DFT results

1. orthorhombic SrCaSiS4 (No. 40): DFT-r2SCAN mean Bader charge on strontium atoms 1.56 e, mean Bader charge on calcium atoms 1.55 e, mean Bader charge on silicon atoms 2.69 e, mean Bader charge on sulfur atoms -1.45 e
2. DyRu2Ge2 (I4/mmm): DFT-r2SCAN mean Bader charge on dysprosium atoms 1.71 e, mean Bader charge on ruthenium atoms -0.66 e, mean Bader charge on germanium atoms -0.19 e
3. cubic YNi4In intermetallic (No. 216): DFT-r2SCAN mean Bader charge on yttrium atoms 1.59 e, mean Bader charge on nickel atoms -0.45 e, mean Bader charge on indium atoms 0.23 e
4. rhombohedral silver lead mercury chloride Ag2PbHgCl6 (No. 146): r2SCAN+rVV10 mean Bader charge on silver atoms 0.62 e, mean Bader charge on lead atoms 1.34 e, mean Bader charge on mercury atoms 0.96 e, mean Bader charge on chlorine atoms -0.59 e
5. orthorhombic strontium indium arsenide Sr2InAs2 (No. 36): r2SCAN+rVV10 mean Bader charge on strontium atoms 1.42 e, mean Bader charge on indium atoms 0.21 e, mean Bader charge on arsenic atoms -1.52 e
6. orthorhombic cesium neodymium chloride Cs3NdCl6 (No. 57): r2SCAN+rVV10 mean Bader charge on cesium atoms 0.87 e, mean Bader charge on neodymium atoms 2.14 e, mean Bader charge on chlorine atoms -0.79 e
7. Ba2GeSb2 (C2/m): r2SCAN+rVV10 mean Bader charge on barium atoms 1.26 e, mean Bader charge on germanium atoms -0.42 e, mean Bader charge on antimony atoms -1.05 e
8. tetragonal BaMg6Al2 intermetallic (No. 123): DFT-r2SCAN mean Bader charge on barium atoms 1.14 e, mean Bader charge on magnesium atoms 0.56 e, mean Bader charge on aluminum atoms -2.25 e
9. cubic BaCa3Pd intermetallic (No. 221): DFT-r2SCAN mean Bader charge on barium atoms 0.62 e, mean Bader charge on calcium atoms 1.03 e, mean Bader charge on palladium atoms -3.72 e
10. monoclinic samarium platinum antimonide Sm3Pt7Sb4 (No. 12): DFT-r2SCAN mean Bader charge on samarium atoms 1.71 e, mean Bader charge on platinum atoms -0.92 e, mean Bader charge on antimony atoms 0.32 e
11. Na2Y2PaS6 (C2/m): r2SCAN+rVV10 mean Bader charge on sodium atoms 0.87 e, mean Bader charge on yttrium atoms 2.02 e, mean Bader charge on protactinium atoms 2.23 e, mean Bader charge on sulfur atoms -1.34 e
12. monoclinic rubidium scandium uranium sulfide Rb2Sc2US6 (No. 12): r2SCAN+rVV10 mean Bader charge on rubidium atoms 0.82 e, mean Bader charge on scandium atoms 1.88 e, mean Bader charge on uranium atoms 2.13 e, mean Bader charge on sulfur atoms -1.26 e
13. LiCoGa5 (P4/mmm): DFT-r2SCAN mean Bader charge on lithium atoms 0.87 e, mean Bader charge on cobalt atoms -0.59 e, mean Bader charge on gallium atoms -0.06 e
14. monoclinic C16H12CoN6S2 (No. 15): r2SCAN+rVV10 mean Bader charge on cobalt atoms 1.42 e, mean Bader charge on carbon atoms 0.24 e, mean Bader charge on nitrogen atoms -1.33 e, mean Bader charge on hydrogen atoms 0.20 e, mean Bader charge on sulfur atoms 0.15 e
15. C14H10AgN5O3S2 (P2/c): r2SCAN+rVV10 mean Bader charge on silver atoms 0.65 e, mean Bader charge on carbon atoms 0.27 e, mean Bader charge on oxygen atoms -0.58 e, mean Bader charge on nitrogen atoms -0.89 e, mean Bader charge on hydrogen atoms 0.13 e, mean Bader charge on sulfur atoms 0.24 e
16. Y4NiIn (F-43m): DFT-r2SCAN mean Bader charge on yttrium atoms 1.12 e, mean Bader charge on nickel atoms -2.54 e, mean Bader charge on indium atoms -1.71 e
17. monoclinic niobium nickel antimonide Nb3Ni5Sb5 (No. 5): DFT-r2SCAN mean Bader charge on niobium atoms 1.23 e, mean Bader charge on nickel atoms -0.58 e, mean Bader charge on antimony atoms -0.15 e
18. tetragonal LiHfPd6 intermetallic (No. 123): DFT-r2SCAN mean Bader charge on lithium atoms 0.87 e, mean Bader charge on hafnium atoms 1.87 e, mean Bader charge on palladium atoms -0.46 e
19. tetragonal Ni4Cu5 intermetallic (No. 139): DFT-r2SCAN mean Bader charge on nickel atoms -0.03 e, mean Bader charge on copper atoms 0.02 e
20. tetragonal strontium nickel silicide SrNi4Si2 (No. 140): DFT-r2SCAN mean Bader charge on strontium atoms 1.31 e, mean Bader charge on nickel atoms -0.33 e, mean Bader charge on silicon atoms 0.01 e
21. La2Pt4GeAs3 (P-4m2): DFT-r2SCAN mean Bader charge on lanthanum atoms 1.67 e, mean Bader charge on platinum atoms -0.84 e, mean Bader charge on germanium atoms 0.28 e, mean Bader charge on arsenic atoms -0.09 e
22. OsGa3 (P42/mnm): DFT-r2SCAN mean Bader charge on osmium atoms -1.18 e, mean Bader charge on gallium atoms 0.39 e
23. rhombohedral cesium neodymium sulfide CsNdS2 (No. 166): r2SCAN+rVV10 mean Bader charge on cesium atoms 0.79 e, mean Bader charge on neodymium atoms 1.97 e, mean Bader charge on sulfur atoms -1.38 e
24. monoclinic lithium tin iridium oxide Li4SnIrO6 (No. 5): DFT-r2SCAN mean Bader charge on lithium atoms 0.91 e, mean Bader charge on tin atoms 2.48 e, mean Bader charge on iridium atoms 1.66 e, mean Bader charge on oxygen atoms -1.30 e
25. triclinic C7H5ClN4 (No. 2): r2SCAN+rVV10 mean Bader charge on carbon atoms 0.38 e, mean Bader charge on hydrogen atoms 0.13 e, mean Bader charge on nitrogen atoms -0.76 e, mean Bader charge on chlorine atoms -0.24 e
26. monoclinic Ca3Ge2As4 (No. 14): DFT-r2SCAN mean Bader charge on calcium atoms 1.46 e, mean Bader charge on germanium atoms 0.37 e, mean Bader charge on arsenic atoms -1.27 e
27. tetragonal Cs2Ba(O2)2 (No. 122): DFT-r2SCAN mean Bader charge on cesium atoms 0.83 e, mean Bader charge on barium atoms 1.54 e, mean Bader charge on oxygen atoms -0.80 e
28. tetragonal Sr2CaPN (No. 123): DFT-r2SCAN mean Bader charge on strontium atoms 1.39 e, mean Bader charge on calcium atoms 1.40 e, mean Bader charge on phosphorus atoms -2.13 e, mean Bader charge on nitrogen atoms -2.04 e
29. hexagonal YCdZn intermetallic (No. 189): DFT-r2SCAN mean Bader charge on yttrium atoms 1.61 e, mean Bader charge on cadmium atoms -0.64 e, mean Bader charge on zinc atoms -0.97 e
30. Y2Pd2Sn (C2/c): DFT-r2SCAN mean Bader charge on yttrium atoms 1.66 e, mean Bader charge on palladium atoms -1.27 e, mean Bader charge on tin atoms -0.79 e
31. cubic BaSrMgTeO6 (No. 216): DFT-r2SCAN mean Bader charge on barium atoms 1.58 e, mean Bader charge on strontium atoms 1.65 e, mean Bader charge on magnesium atoms 1.78 e, mean Bader charge on tellurium atoms 3.44 e, mean Bader charge on oxygen atoms -1.41 e
32. orthorhombic C9H9ClO (No. 43): r2SCAN+rVV10 mean Bader charge on carbon atoms 0.10 e, mean Bader charge on hydrogen atoms 0.06 e, mean Bader charge on oxygen atoms -1.21 e, mean Bader charge on chlorine atoms -0.25 e